First-principles data

[PBEsol] CoPtNi3 (I4mm), neutral Ni-on-Pt antisite, 25-atom cell: mean radial displacement of the defect's first coordination shell (positive outward) = -0.040 angstrom, maximum displacement of a host atom from its unrelaxed position = 0.067 angstrom